[r2SCAN+D3(BJ)] Ga2SeS in R3m, No. 160, neutral Se on the Ga site (Se_Ga) (next to 1 Ga and 3 Se), 28-atom cell: theoretical largest gap near EF = 0.562 eV, theoretical energy gap between occupied and unoccupied states = 0.368 eV
[HSE06] MgHgZn2Se4 in I-42m: theoretical largest gap near EF = 1.955 eV, theoretical energy gap between occupied and unoccupied states = 1.955 eV
[r2SCAN] K2TiS3 in C2/c: theoretical largest gap near EF = 1.504 eV, theoretical energy gap between occupied and unoccupied states = 1.504 eV
[MN15] RbScIn2Cl6 in R3, No. 146, neutral Sc on the In site (Sc_In) (site 2 of 2), 40-atom cell: theoretical largest gap near EF = 2.852 eV, total spin magnetic moment of the cell = 2 μ_B, maximum atom-resolved spin moment = 0.673 μ_B